| Crystal | Space group | Method | Result |
|---|---|---|---|
| wurtzite beryllium sulphide (10-10) | - | r2SCAN meta-GGA | surface energy per unit area 0.6 J m-2 |
| MgNa<sub>4</sub>O<sub>6</sub>W | C2, no. 5 | r2SCAN+rVV10 | bulk modulus 95 GPa |